Simulation summary

formula & symmetry & functional & remark & formation energy [eV per atom] \\
\hline
monoclinic ordered Cs2Cd0.5Zn0.5Sn & No. 12 & revTPSS & doubtful: it includes the strain energy of another functional's geometry & -0.17 \\
rhombohedral B7N5P2 & No. 160 & BEEF-vdW & doubtful: it includes the strain energy of another functional's geometry & -0.50 \\
Fe2Mn7 & P-62m & PBEsol & - & 0.00 \\
rhombohedral BaHfP2 & No. 166 & HSE06 & - & -1.28 \\